{"compound": "Mg₃AuZn₂(110) surface", "space_group": "P4/mmm, #123", "system": "4.7 Å film", "method": "BEEF-vdW", "remark": "doubtful", "density of states N(E) averaged over approximately EF ± 0.2 eV [states/eV per atom]": 0.430}
{"compound": "La₅Cu₄Zn(110) surface", "space_group": "P4/mmm, #123", "system": "7.6 Å film", "method": "GGA-PBEsol", "density of states N(E) averaged over approximately EF ± 0.2 eV [states/eV per atom]": 1.115}
{"compound": "Pt₃AgCu₈(001) surface", "space_group": "C2/m, #12", "system": "6.4 Å film", "method": "GGA-PBEsol", "remark": "doubtful", "density of states N(E) averaged over approximately EF ± 0.2 eV [states/eV per atom]": 0.383}
{"compound": "HfAgGe₂(100) surface", "space_group": "P4/nmm, #129", "system": "5.8 Å film", "method": "r²SCAN", "density of states N(E) averaged over approximately EF ± 0.2 eV [states/eV per atom]": 0.547}
{"compound": "AgSb3", "space_group": "R-3m", "method": "HSE", "density of states N(E) averaged over approximately EF ± 0.2 eV [states/eV per atom]": 0.456, "average Fermi velocity [10⁵ m/s]": 10.87}
{"compound": "HfAs(001) surface", "space_group": "Cmcm, #63", "system": "17.5 Å film", "method": "BEEF-vdW", "density of states N(E) averaged over approximately EF ± 0.2 eV [states/eV per atom]": 0.427}
{"compound": "Au₃Ag₅(100) surface", "space_group": "I4̄m2, #119", "system": "8.1 Å film", "method": "r²SCAN", "density of states N(E) averaged over approximately EF ± 0.2 eV [states/eV per atom]": 0.301}
{"compound": "IrCu₃(100) surface", "space_group": "P4/nmm, #129", "system": "6.7 Å film", "method": "r²SCAN", "density of states N(E) averaged over approximately EF ± 0.2 eV [states/eV per atom]": 0.726}
{"compound": "HfTaS₂Se₂", "space_group": "C2/m, #12", "method": "r2SCAN+rVV10+SOC", "density of states N(E) averaged over approximately EF ± 0.2 eV [states/eV per atom]": 0.372}
{"compound": "Au₂SnSb(112̄0) surface", "space_group": "R3̄m, #166", "system": "4.1 Å film", "method": "r2SCAN+SOC", "density of states N(E) averaged over approximately EF ± 0.2 eV [states/eV per atom]": 0.395}
{"compound": "MgSc₄Al₅", "space_group": "P4/mmm, #123", "method": "HSE12s", "density of states N(E) averaged over approximately EF ± 0.2 eV [states/eV per atom]": 0.444}
{"compound": "Mg₄Pt₃(0001) surface", "space_group": "R3̄m, #166", "system": "21.2 Å film", "method": "GAM", "remark": "doubtful", "density of states N(E) averaged over approximately EF ± 0.2 eV [states/eV per atom]": 0.368}
{"compound": "Sr₃AgIn", "space_group": "Cmcm, #63", "method": "r²SCAN", "density of states N(E) averaged over approximately EF ± 0.2 eV [states/eV per atom]": 0.817}
{"compound": "Zr₂Co₂Au(100) surface", "space_group": "P4/mbm, #127", "system": "6.9 Å film", "method": "HSE03", "density of states N(E) averaged over approximately EF ± 0.2 eV [states/eV per atom]": 0.692}
{"compound": "CeCu₂Si₂", "system": "(100)-oriented film, about 8 Å thick", "method": "PBEsol+SOC", "density of states N(E) averaged over approximately EF ± 0.2 eV [states/eV per atom]": 2.097}
{"compound": "IrCo2Ag", "space_group": "R-3m", "system": "(11-20) surface, 5.3 Å film", "method": "r²SCAN", "density of states N(E) averaged over approximately EF ± 0.2 eV [states/eV per atom]": 0.724, "spin polarization P close to the Fermi level [%]": -28.50, "maximum atom-resolved spin moment [Bohr magnetons]": 2.119}
{"compound": "Ti2Te", "space_group": "I4/mmm", "method": "GGA-PBEsol", "density of states N(E) averaged over approximately EF ± 0.2 eV [states/eV per atom]": 0.740, "average Fermi velocity [10⁵ m/s]": 3.880}
{"compound": "Ru2Ir3Zn", "space_group": "P4/mmm", "system": "(110) surface, 7.6 Å film", "method": "GGA-PBEsol", "density of states N(E) averaged over approximately EF ± 0.2 eV [states/eV per atom]": 1.157}
{"compound": "IrRhZn₄Si₂(112̄0) surface", "space_group": "P6̄m2, #187", "system": "10.1 Å film", "method": "SOGGA", "density of states N(E) averaged over approximately EF ± 0.2 eV [states/eV per atom]": 0.316}
{"compound": "fcc Ag(311) surface", "system": "9.8 Å film", "method": "r²SCAN", "density of states N(E) averaged over approximately EF ± 0.2 eV [states/eV per atom]": 0.267}
{"compound": "VMo2", "space_group": "P21/m", "system": "(001) surface, 14.9 Å film", "method": "GGA-PBEsol", "density of states N(E) averaged over approximately EF ± 0.2 eV [states/eV per atom]": 0.689}
{"compound": "MoSi2-type Au₂Al(101) surface", "system": "15.6 Å film", "method": "MS0", "density of states N(E) averaged over approximately EF ± 0.2 eV [states/eV per atom]": 0.226}
{"compound": "Ca₄Mg(001) surface", "space_group": "P4̄2₁c, #114", "system": "11.5 Å film", "method": "HSE", "density of states N(E) averaged over approximately EF ± 0.2 eV [states/eV per atom]": 0.834}
{"compound": "CaZnPb(112̄0) surface", "space_group": "P6₃mc, #186", "system": "11.8 Å film", "method": "r2SCAN-L", "density of states N(E) averaged over approximately EF ± 0.2 eV [states/eV per atom]": 0.185}
{"compound": "NiCu₂", "space_group": "P3̄m1, #164", "method": "r²SCAN", "density of states N(E) averaged over approximately EF ± 0.2 eV [states/eV per atom]": 0.566, "average Fermi velocity [10⁵ m/s]": 5.005}
{"compound": "NbWS₃Se", "space_group": "P2₁/m, #11", "system": "two-dimensional structure, 2 layers", "method": "rVV10", "density of states N(E) averaged over approximately EF ± 0.2 eV [states/eV per atom]": 0.476}
{"compound": "LaN₂", "space_group": "Fm3̄m, #225", "method": "LDA", "density of states N(E) averaged over approximately EF ± 0.2 eV [states/eV per atom]": 1.416, "average Fermi velocity [10⁵ m/s]": 2.995}
{"compound": "Pd₇In(100) surface", "space_group": "I4/mmm, #139", "system": "9.8 Å film", "method": "r²SCAN", "density of states N(E) averaged over approximately EF ± 0.2 eV [states/eV per atom]": 1.197}
{"compound": "Au2Ag8In", "space_group": "C2/m", "system": "(100) surface, 14.2 Å film", "method": "r²SCAN", "density of states N(E) averaged over approximately EF ± 0.2 eV [states/eV per atom]": 0.252}
{"compound": "VB3", "space_group": "C2/m", "system": "(001) surface, 16.5 Å film", "method": "r²SCAN", "density of states N(E) averaged over approximately EF ± 0.2 eV [states/eV per atom]": 0.360}
{"compound": "Sc₃S₂", "space_group": "R3̄m, #166", "method": "HISS", "density of states N(E) averaged over approximately EF ± 0.2 eV [states/eV per atom]": 0.545}
{"compound": "MgYPdAu", "system": "(110) film, about 12 Å thick, with Ag for the outermost Au", "method": "vdW-DF3-opt2", "density of states N(E) averaged over approximately EF ± 0.2 eV [states/eV per atom]": 0.610}